Calculated properties

RuAl(110) (Pm3̄m) with a ScAlN₂(010) (Pmc2₁) overlayer / r2SCAN+rVV10 (remark: this method missed its lab check) / film's static dielectric constant along the surface normal: 9.85
Pm-3m VIr3(100) on Imma Zn2SnO4(001) [spinel (100)] / r2SCAN+rVV10 / shortest film–substrate distance: 1.76 Å / interfacial dipole: 1.03 eV
Ta2Ni on 4H-SiC(0001) / r2SCAN with HSE06 band edges (remark: this method failed its lab check) / φBn: 0.92 eV / φBp: 2.21 eV
LaPt₅ contact to 6H-SiC(0001) / r²SCAN / interfacial energy γ: 0.12 J m⁻²
GaSb(100) (F4̄3m)/CuAlTe₂(001) (I4̄2d) heterojunction, fit 2 / r2SCAN+rVV10 with dielectric-dependent hybrid r2SCAN band edges (remark: not checked against measurements) / Ev(GaSb) - Ev(CuAlTe₂): 0.38 eV / Ec(GaSb) - Ec(CuAlTe₂): -1.29 eV
La₂Zr₂O₇(110) (Fd3̄m)/CaF₂(110) (Fm3̄m) heterojunction / r2SCAN+rVV10 with HSE06 band edges / Ev(La₂Zr₂O₇) - Ev(CaF₂): 2.39 eV / Ec(La₂Zr₂O₇) - Ec(CaF₂): -1.55 eV
Er3Si5 on InGaP2(001) / r²SCAN / interfacial energy γ: -0.16 J m⁻²
vertical GaSe/GeBi₂Te₄ heterostructure of monolayers / r2SCAN+rVV10 with HSE06 band edges (remark: this method failed a lab check: barrier for holes) / Ev(GeBi₂Te₄) - Ev(GaSe): 0.989 eV
Ga₄GeO₈(201̄) (C2/m) with an OsP₂(010) (Pnnm) overlayer / r2SCAN+rVV10 / ideal work of separation (W_sep): 0.64 J m⁻² / shortest film–substrate distance: 1.72 Å / interfacial dipole: -0.22 eV
a-P₀.₆Ti₀.₄O₂.₃/GaN stack / r²SCAN (remark: a learned potential made the glass) / dielectric film density: 2.350 g cm⁻³ / insulator ε∞: 2.706
Ir₃Si on a-ZrO₂ / r²SCAN (remark: a learned potential made the glass) / Φm of the separated electrode: 4.968 eV / unrelaxed work of separation: 1.953 J m⁻²
Ba0.5Ca0.5SnO3/Ba0.5Pb0.5HfO3 on Ba0.5Pb0.5HfO3(001) / a dielectric-dependent hybrid + SOC / Ev(Ba₀.₅Ca₀.₅SnO₃) - Ev(Ba₀.₅Pb₀.₅HfO₃): -1.016 eV / calculated band gap of Ba₀.₅Ca₀.₅SnO₃: 3.622 eV / calculated band gap of Ba₀.₅Pb₀.₅HfO₃: 4.485 eV
amorphous Mg0.6P0.4O1.6 on monolayer WS2 / dielectric-dependent PBE0 (remark: a learned potential made the glass; this method failed its lab check) / calculated band-gap energy of the gate insulator: 8.401 eV
crystalline W₃Ru on a-ZrO₂, with 2 interfacial O atoms per nm² / r2SCAN with HSE06 band edges (remark: a learned potential made the glass; doubtful) / φBp: 3.663 eV
a-Hf₀.₅Mg₀.₅O₀.₉₁N₀.₃₉/4H-SiC stack / r²SCAN (remark: a learned potential made the glass) / dielectric film density: 6.970 g cm⁻³ / insulator ε∞: 4.348
RhSn contact to InP(001) / r²SCAN / interfacial energy γ: 0.74 J m⁻²